We ran TASK on Al₄Ga₂AsP₅ [P1] and found that its hole mass (harmonic mean over directions) is 0.432 m_e and its median energy of the optical transitions is 5.923 eV.
We ran r²SCAN on Cu₄Bi₄Hf₂O₈Se₃S [Amm2] and found that its energy of formation is -1.55 eV per atom.
We ran r2SCAN+SOC on the (110) facet of Sc₂RuSn [P4/mmm] (d_slab = 6.8 Å) and found that its surface energy is 1.42 J/m².
When a neutral vacant titanium site (VTi) (site 2 of 5) in HfTi₇C₂N₂ [Pmm2] (36-atom supercell) is calculated with r²SCAN, the mean outward shift of the defect site's first shell of neighbours is 0.050 Å and the largest shift of a host atom is 0.149 Å.
We ran r²SCAN on a lead atom occupying a lithium lattice site (PbLi) in LiCuAl₂Se₄ [I4̄] (1-in-8 replacement) and found that its lattice constant a is 5.755 Å, its lattice constant c is 10.97 Å, its mean distance from the doped site to its 4 nearest neighbours is 2.895 Å and its change in volume per atom is 2.058 %.
We ran r²SCAN on a niobium atom occupying a silicon lattice site (NbSi) in TaSi₂ [P3₁12] (1-in-18 replacement) and found that its substitution energy is 1.92 eV.
When YCoGe₂ [Cmcm] is calculated with HSE06, the density of states within about 0.2 eV of the Fermi level is 0.326 states/eV per atom.
We ran HISS on a sheet of W2S3Te [C2/m] (4 layers) and found that its ionization potential is 4.72 eV.
When a tungsten atom occupying a vanadium lattice site (W_V) in D022 VPd₃ [I4/mmm] (1-in-8 replacement) is calculated with HSE06, the density of states within about 0.4 eV of the Fermi level is 0.422 states/eV per atom, the spin polarisation near the Fermi level is 6.49 % and the largest spin moment on one atom is 2.144 μB.
We ran BEEF-vdW on a platinum atom occupying a magnesium lattice site (PtMg) in MgO [Fm3̄m] (1-in-27 replacement) and found that its net spin moment of the cell is 1.999 μB and its largest spin moment on one atom is 1.277 μB.
When a neutral vacant boron site (VB) in UFe₃B₂ [P6/mmm] (36-atom supercell) is calculated with LDA, the density of states within about 0.4 eV of the Fermi level is 1.053 states/eV per atom.
When Mg₈Pt₂Bi₃ [Cmmm] is calculated with LDA, the density of states within about 0.4 eV of the Fermi level is 0.336 states/eV per atom.
When a 2D slab of Li₂ReBr₆ [P3̄1m] (2L) is calculated with r2SCAN+rVV10 (remark: not the ground state), the cleavage energy is 0.20 J/m².
We ran r²SCAN on a neutral O vacancy (site 2 of 3) in HfTiSi2O8 [C222] (48-atom cell, from the pure elements) (remark: doubtful: the cell isn't fully relaxed) and found that its defect formation energy is 6.00 eV.
We ran BEEF-vdW on an aluminum atom occupying a nickel lattice site (AlNi) (site 2 of 4) in Ni₇Zn₃ [C2/m] (Al doping level: 14.3%) and found that its density of states within about 0.4 eV of the Fermi level is 0.837 states/eV per atom, its net spin moment of the cell is 0.000 μB and its largest spin moment on one atom is 0.000 μB.
When Pd4AgSn [C2/m] is calculated with r²SCAN, the energy of formation is -0.32 eV per atom.
When a niobium atom occupying a copper lattice site (NbCu) in Ba₂CuO₃ [Immm] (1-in-5 replacement) is calculated with HSE12s, the density of states within about 0.4 eV of the Fermi level is 0.114 states/eV per atom.
We ran HSEsol on a neutral vacant arsenic site (VAs) (site 6 of 7) in Ga₃Al₄As₇ [Cm] (28-atom supercell) (remark: doubtful) and found that its net spin moment of the cell is 0.000 μB and its largest spin moment on one atom is 0.000 μB.
When YAlCO [P6₃mc] is calculated with HSE06, the calculated widest gap near the Fermi level is 2.202 eV and the calculated gap between filled and empty levels is 2.202 eV.
We ran HSE06 on the (010) surface of La3Ni4Ga2 [C2/m] (6.3 Å film) (remark: doubtful: it includes the strain energy of another functional's geometry) and found that its surface energy is 1.21 J/m².
When Mg₂Zn₃Se₅ [I4̄m2] is calculated with PBEsol, the mean electron mass is 0.13 electron masses.
We ran HSE06 on the (001) facet of Zr₈Cu [I4/mmm] (d_slab = 8.4 Å) and found that its calculated band gap is 0.00 eV.
When the (101̄0) facet of Ca₃Sn [P6₃/m] (d_slab = 12.4 Å) is calculated with PBEsol, the work function is 2.76 eV.
We ran HSE06 on HfSc5Au8 [Cmmm] (remark: doubtful: the average over energy may be far from the value at the Fermi level itself, and can even change the other way) and found that its density of states within about 0.4 eV of the Fermi level is 0.524 states/eV per atom.